Relaxed structures from a DFT study of Fe on Al's site in Al7BN8 (Cm)

They can include metastable forms and reference structures, such as a clean host or a free molecule. Learned potentials proposed many of the starting structures, and made any amorphous part.

A periodic cell (Al41B6FeN48, charge +2, net moment 3 μB), relaxed in HSE06 with forces of up to 0.20 eV/Å left:
96
Lattice="9.7657 0 0.0055 4.8829 -9.1373 0.0027 -0.0177 0 -10.5579" pbc="T T T"
N 7.994 -9.111 -10.523
Al 9.923 -9.127 -10.534
Al 9.81 -6.094 -10.495
N 12.975 -6.104 -10.545
N 8.013 -3.051 -10.541
Al 9.896 -3.059 -10.526
N 7.907 -6.07 -10.365
N 10.456 -7.601 -9.652
Al 12.319 -7.593 -9.652
N 5.599 -7.639 -9.638
Fe 7.448 -7.573 -9.604
Al 2.525 -4.617 -9.642
N 10.407 -4.589 -9.612
N 5.501 -4.53 -9.634
Al 2.466 -1.493 -9.624
N 5.463 -1.541 -9.63
Al 7.363 -1.55 -9.65
N 10.364 -1.5 -9.62
Al 7.371 -4.458 -9.542
N 8.036 -7.382 -7.981
Al 9.934 -7.562 -7.89
Al 4.953 -4.578 -7.855
Al 9.791 -1.579 -7.857
Al 5.018 -7.629 -7.807
N 12.866 -7.516 -7.806
N 3.051 -4.721 -7.789
Al 9.844 -4.552 -7.842
N 7.892 -1.633 -7.796
Al 4.957 -1.501 -7.841
N 7.921 -4.319 -7.745
N 3.002 -1.425 -7.74
N 10.398 -9.101 -7.007
Al 12.255 -9.13 -6.982
N 5.559 -6.089 -6.994
N 10.638 -6.072 -7.006
B 12.249 -6.066 -6.979
Al 7.384 -5.945 -6.994
Al 2.487 -3.122 -6.951
N 10.422 -3.053 -6.971
N 5.692 -3.033 -7.011
B 7.336 -3.006 -6.99
N 0.846 -0.082 -6.979
B 2.318 -0.419 -6.794
N 12.74 -6.102 -5.401
N 7.848 -3.024 -5.396
N 2.948 -0.086 -5.433
Al 4.866 -6.094 -5.285
N 8.015 -6.105 -5.286
Al 9.898 -6.099 -5.265
Al 9.745 -3.055 -5.26
Al 4.999 -3.048 -5.259
Al 4.874 -0.018 -5.291
N 7.987 -0.009 -5.253
N 3.121 -3.073 -5.233
Al 0.08 -0.032 -5.228
Al 7.348 -7.616 -4.461
N 10.346 -7.652 -4.363
Al 12.234 -7.654 -4.371
N 5.48 -7.608 -4.385
Al 2.479 -4.562 -4.353
N 5.492 -4.599 -4.372
Al 7.368 -4.589 -4.423
N 5.472 -1.502 -4.356
Al 7.353 -1.495 -4.353
N 10.363 -4.559 -4.347
Al 2.477 -1.617 -4.307
N 10.368 -1.565 -4.333
Al 4.923 -7.656 -2.612
Al 9.842 -7.596 -2.583
N 7.887 -7.455 -2.586
N 7.891 -4.757 -2.557
Al 9.844 -4.601 -2.572
Al 4.925 -4.534 -2.609
Al 4.956 -1.536 -2.574
Al 9.823 -1.529 -2.564
N 12.784 -7.758 -2.522
N 3.02 -4.443 -2.506
N 3.035 -1.65 -2.487
N 7.907 -1.403 -2.51
B 7.232 -6.105 -2.156
N 5.737 -6.1 -1.825
Al 7.366 -9.123 -1.716
N 10.58 -9.136 -1.735
N 10.411 -6.099 -1.679
Al 12.267 -6.105 -1.691
B 2.444 -3.053 -1.699
N 5.536 -3.057 -1.716
Al 7.368 -3.065 -1.7
N 10.582 -3.058 -1.724
N 0.656 0 -1.727
B 7.344 -0.006 -1.73
N 2.98 -3.039 -0.109
N 7.894 -0.008 -0.133
Al 5.111 -6.054 -0.025
Al 4.879 -3.039 0
Al 0.019 -0.035 -0.02

A periodic cell (Al41B6FeN48, charge +1, net moment 4 μB), relaxed in DD-RSH-CAM with forces of up to 0.13 eV/Å left:
96
Lattice="9.7657 0 0.0055 4.8829 -9.1373 0.0027 -0.0177 0 -10.5579" pbc="T T T"
Al 5.029 -0.014 -10.551
N 12.91 -6.106 -10.529
N 8.015 -3.039 -10.537
Al 9.893 -3.05 -10.533
N 5.474 -7.628 -9.606
Fe 7.44 -7.625 -9.644
N 10.345 -7.586 -9.639
Al 12.248 -7.586 -9.642
Al 2.494 -4.609 -9.644
N 10.376 -4.599 -9.636
N 5.491 -4.534 -9.634
Al 7.37 -4.516 -9.644
Al 7.369 -1.562 -9.638
Al 2.485 -1.509 -9.64
N 5.488 -1.548 -9.633
N 10.374 -1.5 -9.628
Al 4.95 -4.58 -7.855
Al 9.837 -4.558 -7.857
Al 4.95 -1.516 -7.854
Al 4.941 -7.61 -7.799
Al 9.882 -7.623 -7.849
N 12.795 -7.501 -7.798
N 3.031 -4.708 -7.796
N 7.919 -4.455 -7.806
N 7.909 -1.662 -7.791
Al 9.828 -1.547 -7.849
N 3.026 -1.4 -7.789
N 7.891 -7.775 -7.724
N 5.533 -6.089 -6.985
Al 7.362 -6.062 -6.957
N 10.587 -6.09 -7.011
B 12.222 -6.08 -6.987
Al 2.491 -3.057 -6.975
N 10.42 -3.052 -6.991
N 5.704 -3.046 -7.013
B 7.327 -3.036 -6.989
B 2.432 -0.053 -6.964
N 0.813 -0.016 -7.002
N 5.532 -0.001 -6.993
Al 7.377 -0.015 -6.973
N 12.74 -6.096 -5.404
N 7.858 -3.048 -5.409
N 2.972 -0.015 -5.401
Al 4.872 -6.089 -5.266
N 8.019 -6.094 -5.254
N 3.134 -3.053 -5.258
Al 5.011 -3.048 -5.256
Al 9.758 -3.05 -5.277
Al 4.875 -0.007 -5.272
N 8.013 -0.004 -5.255
Al 9.898 -6.093 -5.25
Al 0.123 -0.01 -5.243
Al 12.256 -7.653 -4.367
N 5.493 -7.592 -4.358
Al 7.374 -7.584 -4.37
N 10.376 -7.643 -4.359
N 5.497 -4.593 -4.359
Al 7.377 -4.599 -4.37
Al 2.493 -4.539 -4.367
N 10.379 -4.545 -4.358
Al 2.491 -1.574 -4.364
N 10.377 -1.556 -4.351
N 5.496 -1.501 -4.358
Al 7.376 -1.493 -4.365
Al 4.962 -7.629 -2.581
Al 9.85 -7.602 -2.582
Al 9.85 -4.58 -2.583
Al 4.96 -4.548 -2.586
Al 4.964 -1.541 -2.582
Al 9.848 -1.514 -2.577
N 12.808 -7.751 -2.518
N 7.927 -7.481 -2.523
N 7.927 -4.695 -2.531
N 3.044 -4.446 -2.52
N 3.042 -1.661 -2.523
N 7.929 -1.391 -2.517
B 7.347 -6.077 -1.762
N 5.553 -9.136 -1.709
N 5.717 -6.088 -1.746
N 10.439 -6.092 -1.717
Al 12.279 -6.098 -1.704
B 2.459 -3.052 -1.722
N 5.551 -3.046 -1.712
Al 7.388 -3.044 -1.703
N 10.599 -3.046 -1.73
Al 2.507 -0.008 -1.727
N 5.722 0 -1.743
B 7.35 0 -1.741
N 7.867 -6.051 -0.173
N 12.756 -9.135 -0.108
N 2.987 -3.056 -0.121
Al 9.781 -6.076 -0.013
Al 5.04 -6.05 0
Al 4.885 -3.04 -0.002
N 3.161 -0.039 -0.004
Al 9.766 -0.04 -0.009

A periodic cell (Al41B6FeN48, net moment 5 μB), relaxed in DD-RSH-CAM:
96
Lattice="9.7657 0 0.0055 4.8829 -9.1373 0.0027 -0.0177 0 -10.5579" pbc="T T T"
Al 4.99 -6.088 -10.541
N 12.879 -6.091 -10.534
N 8.011 -3.039 -10.536
Al 9.889 -3.046 -10.533
Al 5.023 -0.012 -10.542
Al 7.367 -4.525 -9.651
N 5.431 -7.641 -9.634
Fe 7.393 -7.64 -9.634
N 10.355 -7.589 -9.631
Al 12.252 -7.582 -9.641
Al 2.483 -4.605 -9.647
N 10.37 -4.593 -9.633
N 5.485 -4.547 -9.637
N 5.493 -1.556 -9.633
Al 7.37 -1.559 -9.643
Al 2.487 -1.505 -9.647
N 10.371 -1.497 -9.634
Al 4.956 -4.586 -7.856
Al 9.836 -4.561 -7.855
Al 4.955 -1.516 -7.856
Al 9.842 -1.537 -7.852
Al 4.94 -7.606 -7.846
Al 9.849 -7.634 -7.837
N 12.789 -7.489 -7.789
N 3.035 -4.705 -7.8
N 7.918 -4.452 -7.802
N 7.92 -1.656 -7.796
N 3.036 -1.401 -7.798
N 7.935 -7.767 -7.716
B 7.343 -9.135 -6.976
N 5.541 -6.096 -6.991
Al 7.38 -6.094 -6.964
N 10.588 -6.091 -7.007
B 12.217 -6.092 -6.991
Al 2.499 -3.051 -6.982
N 10.426 -3.05 -6.993
N 5.708 -3.049 -7.014
B 7.335 -3.044 -6.995
N 0.823 -0.001 -7.011
N 5.547 -0.012 -6.987
Al 7.382 -0.007 -6.974
N 12.745 -6.095 -5.398
N 7.861 -3.047 -5.407
N 2.978 -0.013 -5.384
Al 4.878 -6.094 -5.276
Al 9.895 -6.093 -5.251
N 3.135 -3.052 -5.26
Al 5.013 -3.049 -5.258
Al 9.761 -3.05 -5.279
Al 0.133 -0.004 -5.255
Al 4.877 -0.007 -5.274
N 8.02 -0.003 -5.252
N 8.017 -6.089 -5.244
Al 12.261 -7.651 -4.364
N 5.497 -7.591 -4.356
Al 7.378 -7.583 -4.361
N 10.379 -7.643 -4.356
N 5.495 -4.595 -4.358
Al 7.375 -4.599 -4.368
Al 2.497 -4.539 -4.37
N 10.382 -4.544 -4.357
Al 2.493 -1.568 -4.367
N 10.377 -1.554 -4.354
N 5.499 -1.504 -4.356
Al 7.379 -1.492 -4.366
Al 4.965 -7.628 -2.577
Al 9.844 -7.604 -2.577
Al 4.961 -4.556 -2.58
Al 9.844 -4.58 -2.581
Al 4.96 -1.54 -2.58
Al 9.845 -1.514 -2.576
N 12.809 -7.747 -2.516
N 7.925 -7.487 -2.518
N 7.924 -4.684 -2.533
N 3.043 -4.445 -2.524
N 3.039 -1.665 -2.527
N 7.926 -1.393 -2.519
N 5.713 -6.088 -1.736
B 7.348 -6.074 -1.725
N 10.436 -6.092 -1.722
Al 12.272 -6.094 -1.703
B 2.46 -3.049 -1.722
N 5.55 -3.046 -1.714
Al 7.389 -3.043 -1.702
N 10.598 -3.048 -1.732
N 0.667 -0.003 -1.717
Al 2.507 -0.01 -1.716
N 5.717 -0.002 -1.743
B 7.343 -0.003 -1.725
N 7.884 -6.039 -0.175
N 2.987 -3.058 -0.125
N 7.859 -0.004 -0.123
Al 9.779 -6.083 -0.008
Al 4.885 -3.048 0
N 3.17 -0.054 -0.009
Al 9.757 -0.007 -0.001

A periodic cell (Al41B6FeN48, charge -1, net moment 4 μB), relaxed in DD-RSH-CAM with forces of up to 0.13 eV/Å left:
96
Lattice="9.7657 0 0.0055 4.8829 -9.1373 0.0027 -0.0177 0 -10.5579" pbc="T T T"
Al 4.864 -9.129 -10.551
Al 4.866 -3.043 -10.553
Al 4.983 -6.09 -10.536
N 12.866 -6.079 -10.544
N 8.015 -3.03 -10.539
Al 9.89 -3.045 -10.53
Al 5.027 -0.012 -10.54
Al 2.474 -4.606 -9.651
Al 7.373 -4.542 -9.675
Al 2.502 -1.484 -9.658
N 5.334 -7.627 -9.624
Fe 7.39 -7.617 -9.611
N 10.37 -7.59 -9.629
Al 12.272 -7.579 -9.64
N 10.362 -4.597 -9.633
N 5.486 -4.543 -9.64
N 5.51 -1.559 -9.628
Al 7.378 -1.556 -9.645
N 10.38 -1.495 -9.636
Al 4.958 -4.591 -7.863
Al 9.832 -4.562 -7.857
Al 4.957 -1.52 -7.86
Al 9.853 -1.53 -7.855
Al 4.934 -7.602 -7.849
Al 9.827 -7.648 -7.841
N 12.777 -7.487 -7.769
N 3.032 -4.71 -7.801
N 7.915 -4.455 -7.805
N 7.929 -1.654 -7.798
N 3.045 -1.418 -7.799
N 7.948 -7.799 -7.625
B 7.355 -9.114 -6.96
N 5.541 -6.095 -6.988
Al 7.384 -6.121 -6.971
N 10.58 -6.094 -7.008
B 12.209 -6.106 -6.996
Al 2.5 -3.055 -6.989
N 5.709 -3.055 -7.015
B 7.339 -3.059 -7.007
N 10.425 -3.05 -6.992
N 0.82 0.001 -7.002
N 5.55 -0.022 -6.981
Al 7.381 -0.01 -6.972
N 12.744 -6.098 -5.395
N 7.862 -3.046 -5.415
N 2.977 -0.028 -5.352
Al 4.878 -6.095 -5.277
Al 9.889 -6.096 -5.253
N 3.133 -3.055 -5.263
Al 9.76 -3.051 -5.28
Al 5.011 -3.048 -5.261
Al 0.134 -0.004 -5.253
Al 4.872 -0.009 -5.271
N 8.012 -6.084 -5.238
N 8.02 -0.005 -5.248
Al 12.263 -7.652 -4.36
N 5.498 -7.591 -4.354
Al 7.382 -7.585 -4.356
N 10.382 -7.644 -4.359
N 5.491 -4.592 -4.361
Al 7.372 -4.592 -4.377
Al 2.498 -4.544 -4.372
N 10.385 -4.546 -4.361
Al 2.491 -1.576 -4.356
N 10.374 -1.558 -4.352
N 5.502 -1.507 -4.354
Al 7.382 -1.496 -4.365
Al 4.971 -7.623 -2.572
Al 9.841 -7.605 -2.578
N 7.925 -4.656 -2.561
Al 4.961 -4.553 -2.58
Al 9.839 -4.578 -2.583
Al 4.955 -1.535 -2.574
Al 9.849 -1.509 -2.57
N 12.814 -7.743 -2.517
N 7.929 -7.489 -2.528
N 3.044 -4.447 -2.53
N 3.036 -1.675 -2.529
N 7.931 -1.393 -2.521
N 5.555 -9.136 -1.711
N 5.704 -6.08 -1.74
B 7.353 -6.056 -1.714
N 10.433 -6.091 -1.728
Al 12.266 -6.091 -1.706
B 2.462 -3.047 -1.72
N 5.548 -3.042 -1.712
Al 7.39 -3.038 -1.704
N 10.597 -3.048 -1.732
Al 2.516 -0.006 -1.698
N 5.729 0 -1.748
B 7.344 -0.004 -1.723
N 7.89 -5.98 -0.243
N 2.984 -3.066 -0.127
N 7.859 -0.008 -0.134
Al 9.752 -6.094 -0.01
N 3.217 -0.094 -0.039

A periodic cell (Al41B6FeN48, charge -2, net moment 3 μB), relaxed in DD-RSH-CAM with forces of up to 0.15 eV/Å left:
96
Lattice="9.7657 0 0.0055 4.8829 -9.1373 0.0027 -0.0177 0 -10.5579" pbc="T T T"
Al 4.88 -9.134 -10.549
Al 5.009 -6.104 -10.529
N 12.876 -6.082 -10.544
Al 4.869 -3.052 -10.548
N 8.001 -3.063 -10.522
Al 9.875 -3.054 -10.525
Al 5.001 -0.009 -10.532
Al 2.495 -1.461 -9.653
N 5.343 -7.644 -9.633
N 10.391 -7.601 -9.634
Al 12.292 -7.589 -9.641
Al 2.482 -4.607 -9.649
Al 7.392 -4.627 -9.625
N 10.37 -4.593 -9.63
N 5.486 -4.546 -9.639
N 5.502 -1.56 -9.63
Al 7.375 -1.569 -9.641
N 10.374 -1.508 -9.635
Fe 7.514 -7.429 -9.51
Al 4.963 -7.604 -7.863
Al 4.968 -4.588 -7.863
Al 9.8 -4.568 -7.859
Al 4.951 -1.514 -7.857
Al 9.845 -1.534 -7.854
Al 9.81 -7.636 -7.849
N 12.788 -7.479 -7.764
N 3.036 -4.714 -7.797
N 7.927 -1.617 -7.797
N 3.041 -1.446 -7.794
N 7.899 -4.328 -7.741
N 7.952 -7.883 -7.577
Al 7.402 -6.118 -7.086
Al 12.264 -9.131 -6.97
N 5.544 -6.093 -6.992
N 10.588 -6.093 -7.008
B 12.215 -6.108 -7.003
Al 2.495 -3.07 -6.986
N 10.422 -3.055 -6.989
N 5.696 -3.036 -7.007
B 7.346 -3.033 -6.998
N 0.816 -0.018 -6.994
B 2.472 -0.018 -6.954
N 5.551 -0.014 -6.981
N 12.748 -6.098 -5.39
N 7.859 -3.019 -5.394
Al 4.885 -6.096 -5.288
N 8.005 -6.083 -5.292
Al 9.877 -6.097 -5.266
N 3.125 -3.06 -5.253
Al 9.754 -3.052 -5.278
Al 5.003 -3.043 -5.261
N 2.974 -0.056 -5.338
Al 0.127 -0.009 -5.254
Al 4.868 -0.008 -5.275
N 8.013 -0.002 -5.239
N 5.498 -7.593 -4.366
Al 7.384 -7.587 -4.395
N 10.38 -7.64 -4.362
Al 12.261 -7.647 -4.358
N 5.488 -4.591 -4.369
Al 7.37 -4.591 -4.413
N 10.381 -4.552 -4.362
Al 2.493 -4.55 -4.369
Al 7.373 -1.491 -4.351
Al 2.484 -1.584 -4.34
N 10.367 -1.561 -4.345
N 5.492 -1.503 -4.347
Al 4.971 -7.625 -2.582
Al 9.839 -7.604 -2.581
N 7.928 -7.498 -2.567
N 7.921 -4.655 -2.599
Al 4.96 -4.556 -2.585
Al 9.833 -4.584 -2.584
Al 4.95 -1.538 -2.567
Al 9.842 -1.514 -2.564
N 12.816 -7.744 -2.518
N 3.043 -4.449 -2.529
N 3.032 -1.675 -2.515
N 7.925 -1.398 -2.51
N 5.7 -6.083 -1.758
B 7.357 -6.062 -1.76
Al 7.392 -9.124 -1.682
N 10.437 -6.094 -1.726
Al 12.269 -6.094 -1.702
Al 7.389 -3.06 -1.694
N 10.59 -3.052 -1.727
B 2.462 -3.043 -1.709
N 5.547 -3.048 -1.711
N 0.666 -0.001 -1.723
N 5.719 -0.003 -1.742
B 7.341 -0.015 -1.709
N 7.905 -5.973 -0.339
N 2.983 -3.059 -0.126
N 7.866 -0.022 -0.142
Al 9.747 -6.095 0.005
N 3.187 -0.058 -0.021

A periodic cell (Al41B6FeN48, charge -3, net moment 2 μB), relaxed in DD-RSH-CAM with forces of up to 0.14 eV/Å left:
96
Lattice="9.7657 0 0.0055 4.8829 -9.1373 0.0027 -0.0177 0 -10.5579" pbc="T T T"
Al 5.029 -6.11 -10.52
Al 9.711 -6.113 -10.501
N 12.892 -6.074 -10.545
N 7.997 -3.074 -10.513
Al 9.872 -3.065 -10.521
Al 5.01 -0.002 -10.532
N 5.299 -7.671 -9.642
N 10.457 -7.629 -9.649
Al 12.334 -7.593 -9.64
Al 7.362 -4.667 -9.599
Al 2.499 -4.6 -9.647
N 10.403 -4.584 -9.64
N 5.454 -4.528 -9.643
N 5.499 -1.557 -9.632
Al 7.373 -1.578 -9.643
Al 2.497 -1.455 -9.646
N 10.376 -1.515 -9.636
Fe 7.466 -7.403 -9.502
Al 4.987 -7.604 -7.862
Al 9.768 -7.589 -7.889
Al 4.969 -4.59 -7.859
Al 9.78 -4.619 -7.882
Al 4.944 -1.505 -7.857
Al 9.841 -1.547 -7.855
N 12.809 -7.472 -7.754
N 3.046 -4.715 -7.789
N 7.924 -1.603 -7.802
N 3.038 -1.458 -7.796
N 7.893 -4.295 -7.738
N 7.942 -7.902 -7.537
Al 7.394 -6.119 -7.15
N 10.427 -9.132 -6.997
Al 12.256 -9.114 -6.976
N 5.532 -6.089 -6.972
N 10.629 -6.098 -6.991
B 12.227 -6.114 -6.997
Al 2.488 -3.079 -6.991
N 10.415 -3.078 -7
N 5.688 -3.028 -7.006
B 7.344 -3.027 -7.005
N 0.809 -0.029 -6.989
B 2.461 -0.003 -6.941
N 12.761 -6.099 -5.362
N 7.859 -3.014 -5.394
Al 4.888 -6.096 -5.276
N 8.006 -6.079 -5.311
Al 9.879 -6.099 -5.275
N 3.118 -3.063 -5.25
Al 9.754 -3.062 -5.288
Al 4.997 -3.04 -5.264
N 2.973 -0.061 -5.321
Al 0.122 -0.013 -5.254
Al 4.866 0 -5.293
N 8.008 0 -5.239
N 5.499 -7.6 -4.36
Al 7.388 -7.58 -4.405
N 10.377 -7.642 -4.359
Al 12.257 -7.647 -4.354
Al 2.492 -4.554 -4.362
N 5.489 -4.583 -4.365
Al 7.373 -4.592 -4.429
N 10.381 -4.555 -4.357
N 5.488 -1.5 -4.351
Al 7.37 -1.491 -4.356
Al 2.481 -1.585 -4.338
N 10.362 -1.568 -4.346
Al 4.974 -7.624 -2.575
Al 9.838 -7.6 -2.576
N 7.931 -7.496 -2.575
Al 4.96 -4.559 -2.581
N 7.923 -4.644 -2.618
Al 9.832 -4.596 -2.574
Al 4.952 -1.536 -2.57
Al 9.84 -1.521 -2.566
N 12.817 -7.746 -2.517
N 3.044 -4.447 -2.524
N 3.032 -1.671 -2.512
N 7.922 -1.404 -2.514
N 5.703 -6.082 -1.757
Al 7.402 -9.11 -1.677
N 10.437 -6.1 -1.709
Al 12.267 -6.096 -1.691
B 7.362 -6.038 -1.748
Al 7.395 -3.069 -1.686
N 10.589 -3.054 -1.729
B 2.462 -3.035 -1.703
N 5.551 -3.047 -1.718
N 0.674 -0.007 -1.73
N 5.721 -0.007 -1.748
B 7.346 -0.023 -1.707
N 7.915 -5.928 -0.364
N 7.875 -0.041 -0.156
N 2.989 -3.042 -0.136
Al 4.884 -3.041 0.003
Al 0.008 -0.017 -0.006
N 3.186 -0.03 -0.004

A periodic cell (Al41B6FeN48, charge -3, net moment 4 μB), relaxed in DD-RSH-CAM with forces of up to 0.19 eV/Å left:
96
Lattice="9.7657 0 0.0055 4.8829 -9.1373 0.0027 -0.0177 0 -10.5579" pbc="T T T"
Al -0.005 0 -10.553
Al 5.023 -6.103 -10.53
Al 9.703 -6.093 -10.502
N 12.889 -6.083 -10.538
Al 4.88 -3.056 -10.544
N 8.006 -3.074 -10.518
Al 9.88 -3.058 -10.519
Al 5.006 -0.008 -10.527
Al 2.494 -1.47 -9.651
N 5.341 -7.65 -9.638
N 10.41 -7.614 -9.637
Al 12.299 -7.589 -9.629
Al 7.418 -4.665 -9.589
Al 2.495 -4.607 -9.637
N 10.401 -4.577 -9.638
N 5.495 -4.549 -9.641
N 5.5 -1.561 -9.627
Al 7.374 -1.578 -9.633
N 10.372 -1.507 -9.636
Fe 7.497 -7.455 -9.525
Al 4.992 -7.609 -7.858
Al 9.74 -7.552 -7.869
Al 9.721 -4.654 -7.885
Al 5.002 -4.576 -7.856
Al 9.826 -1.56 -7.851
Al 4.931 -1.484 -7.853
N 12.819 -7.469 -7.758
N 3.069 -4.716 -7.793
N 7.911 -1.571 -7.793
N 3.024 -1.477 -7.795
N 7.839 -4.221 -7.711
N 7.897 -7.957 -7.584
Al 7.465 -6.11 -7.173
N 10.411 -9.107 -6.991
Al 12.245 -9.094 -6.971
N 5.577 -6.091 -6.999
N 10.662 -6.094 -6.978
B 12.24 -6.106 -6.996
Al 2.475 -3.099 -6.991
N 10.399 -3.096 -7.005
N 5.671 -2.994 -6.995
B 7.32 -2.981 -6.993
B 2.448 -0.054 -6.954
N 0.798 -0.049 -6.987
N 12.784 -6.096 -5.365
N 7.853 -2.992 -5.378
Al 9.749 -9.133 -5.279
Al 4.913 -6.094 -5.298
N 8.023 -6.081 -5.318
Al 9.896 -6.094 -5.271
N 3.114 -3.064 -5.251
Al 9.749 -3.059 -5.29
Al 4.991 -3.032 -5.259
N 2.973 -0.071 -5.329
Al 0.116 -0.015 -5.254
N 12.885 -9.131 -5.231
N 5.506 -7.598 -4.371
Al 7.393 -7.586 -4.422
N 10.386 -7.636 -4.351
Al 12.266 -7.638 -4.351
Al 2.498 -4.555 -4.364
N 5.497 -4.582 -4.374
Al 7.381 -4.587 -4.439
N 10.386 -4.551 -4.352
Al 2.479 -1.589 -4.338
N 10.363 -1.566 -4.345
N 5.486 -1.494 -4.343
Al 7.368 -1.482 -4.343
Al 4.972 -7.625 -2.588
Al 9.838 -7.599 -2.571
N 7.928 -7.505 -2.587
N 7.922 -4.652 -2.617
Al 4.962 -4.557 -2.591
Al 9.834 -4.591 -2.576
Al 4.949 -1.536 -2.565
Al 9.841 -1.518 -2.565
N 12.817 -7.743 -2.511
N 3.045 -4.45 -2.523
N 3.031 -1.681 -2.515
N 7.923 -1.398 -2.502
N 5.696 -6.084 -1.773
B 7.358 -6.06 -1.778
Al 7.394 -9.126 -1.691
N 10.431 -6.094 -1.704
Al 12.264 -6.095 -1.686
Al 7.393 -3.071 -1.689
N 10.591 -3.05 -1.725
B 2.467 -3.046 -1.703
N 5.549 -3.049 -1.714
N 0.667 -0.003 -1.727
N 5.72 -0.005 -1.738
B 7.344 -0.019 -1.699
N 7.89 -5.987 -0.373
N 2.995 -3.06 -0.129
N 7.868 -0.029 -0.141
N 3.19 -0.071 -0.031

A periodic cell (Al41B6FeN48, charge +2, net moment 1 μB), relaxed in DD-RSH-CAM with forces of up to 0.11 eV/Å left:
96
Lattice="9.7657 0 0.0055 4.8829 -9.1373 0.0027 -0.0177 0 -10.5579" pbc="T T T"
N 8.007 -9.112 -10.518
Al 9.953 -9.119 -10.53
Al 9.82 -6.09 -10.505
N 12.963 -6.094 -10.545
N 8.01 -3.054 -10.54
Al 9.891 -3.057 -10.525
N 7.931 -6.051 -10.413
Al 12.322 -7.587 -9.651
N 5.539 -7.634 -9.643
Fe 7.458 -7.567 -9.599
N 10.461 -7.593 -9.648
Al 2.522 -4.612 -9.64
N 10.408 -4.584 -9.613
N 5.492 -4.527 -9.638
Al 7.36 -4.467 -9.556
Al 7.364 -1.555 -9.648
Al 2.454 -1.496 -9.601
N 5.465 -1.538 -9.631
N 10.359 -1.497 -9.62
Al 9.956 -7.571 -7.88
N 8.069 -7.438 -7.921
Al 4.954 -4.583 -7.856
Al 9.792 -1.582 -7.853
Al 5.01 -7.632 -7.814
N 12.86 -7.523 -7.804
N 3.052 -4.719 -7.787
Al 9.844 -4.553 -7.845
N 7.916 -4.338 -7.754
N 7.895 -1.642 -7.797
Al 4.959 -1.503 -7.84
N 3 -1.429 -7.733
N 10.411 -9.114 -7.001
N 5.556 -6.096 -6.998
N 10.639 -6.069 -7.003
B 12.246 -6.062 -6.973
Al 7.377 -5.966 -6.996
N 10.421 -3.057 -6.972
N 5.69 -3.037 -7.011
B 7.335 -3.019 -6.993
N 0.845 -0.087 -6.976
Al 7.376 -0.003 -6.982
Al 2.484 -3.124 -6.945
B 2.32 -0.414 -6.791
N 12.743 -6.101 -5.397
N 7.851 -3.03 -5.397
N 2.949 -0.086 -5.429
Al 4.868 -6.096 -5.287
N 8.016 -6.105 -5.291
Al 9.897 -6.099 -5.264
Al 4.998 -3.05 -5.257
Al 9.748 -3.057 -5.261
Al 4.877 -0.021 -5.292
N 7.991 -0.011 -5.252
N 3.119 -3.072 -5.23
Al 0.082 -0.034 -5.226
Al 7.346 -7.612 -4.464
N 10.347 -7.652 -4.366
Al 12.235 -7.657 -4.374
N 5.481 -7.61 -4.386
Al 2.479 -4.559 -4.352
N 5.492 -4.6 -4.376
Al 7.366 -4.591 -4.428
N 5.474 -1.505 -4.355
Al 7.354 -1.496 -4.358
N 10.365 -4.56 -4.347
Al 2.476 -1.616 -4.308
N 10.369 -1.567 -4.332
Al 4.923 -7.65 -2.614
Al 9.844 -7.589 -2.588
N 7.886 -7.45 -2.588
N 7.89 -4.752 -2.565
Al 9.843 -4.6 -2.575
Al 4.929 -4.53 -2.611
Al 4.959 -1.534 -2.573
Al 9.823 -1.524 -2.565
N 12.786 -7.754 -2.525
N 3.024 -4.438 -2.505
N 3.035 -1.634 -2.481
N 7.907 -1.408 -2.513
B 7.234 -6.098 -2.148
N 5.737 -6.095 -1.827
N 5.535 -9.133 -1.723
Al 7.355 -9.104 -1.724
N 10.578 -9.131 -1.738
N 10.419 -6.096 -1.69
Al 12.268 -6.1 -1.693
N 5.535 -3.053 -1.715
Al 7.364 -3.066 -1.698
N 10.58 -3.053 -1.722
B 2.441 -3.046 -1.696
B 7.344 -0.006 -1.735
N 2.979 -3.024 -0.104
N 7.885 -0.009 -0.132
Al 5.098 -6.053 -0.028
Al 4.877 -3.034 -0.001
Al 9.773 -0.031 -0.016
